DFT results

Formula	Case	Method	Remark	E<sub>slab</sub>+ads − E<sub>slab</sub> − E<sub>ads</sub>,free [eV]
Co(CO)<sub>3</sub>(NO) adsorbate on a fluorinated m-HfO<sub>2</sub>(-111) slab, 18.3 F atoms/nm²	molecular adsorption, coverage 0.76 nm⁻²	rev-vdW-DF2//r2SCAN+rVV10	not checked against measurements; the surface is metastable, as it has a lower form	-0.41
OCH<sub>3</sub>/hydroxylated α-Al<sub>2</sub>O<sub>3</sub>(0001), bridging OH density 15.3 nm⁻²	molecular adsorption, coverage 0.73 nm⁻²	r2SCAN+rVV10	not checked against measurements	-0.52
EtSH adsorbed on bare α-quartz SiO2(0001), closed by siloxane bridges	molecular adsorption, coverage 0.70 nm⁻²	rev-vdW-DF2//r2SCAN+rVV10	not checked against measurements	-0.28
HfCp(NMe2)3 adsorbed on bare Si(100), with buckled dimers (p(2×2))	molecular adsorption, coverage 0.85 nm⁻²	HSE06-D3//r2SCAN+rVV10	the same calculation in r2SCAN+rVV10 missed its lab check; partly dissociated, with a bond stretched by over 18%	-3.52